Computed values

formula	case	theory	result
gaseous ReO2F2	name: difluorodioxorhenium	ωB97M-V//ωB97X-D3(BJ)	Re(5d) character of the attached electron's orbital at the anion's equilibrium geometry 61 %; Re(6s) character of the attached electron's orbital at the anion's equilibrium geometry 20 %; O(2p) character of the attached electron's orbital at the anion's equilibrium geometry 10 %; F(2p) character of the attached electron's orbital at the anion's equilibrium geometry 8 %; r_rms of the extra electron's orbital in the relaxed anion 1.4 Å
gaseous ReCl4	name: rhenium tetrachloride	ωB97M-V//ωB97X-D3(BJ)	Re(5d) character of the attached electron's orbital at the anion's equilibrium geometry 62 %; Cl(3p) character of the attached electron's orbital at the anion's equilibrium geometry 37 %; r_rms of the extra electron's orbital in the relaxed anion 1.8 Å
gaseous ReOF5	name: pentafluorooxorhenium	ωB97M-V//ωB97X-D3(BJ)	Re(5d) character of the attached electron's orbital at the anion's equilibrium geometry 62 %; F(2p) character of the attached electron's orbital at the anion's equilibrium geometry 34 %; excess-electron orbital weight outside the occupied free-atom shells (relaxed anion) 4 %; r_rms of the extra electron's orbital in the relaxed anion 1.4 Å
gaseous ReBr4	name: rhenium tetrabromide	ωB97M-V//ωB97X-D3(BJ)	Re(5d) character of the attached electron's orbital at the anion's equilibrium geometry 60 %; Br(4p) character of the attached electron's orbital at the anion's equilibrium geometry 39 %; r_rms of the extra electron's orbital in the relaxed anion 2.0 Å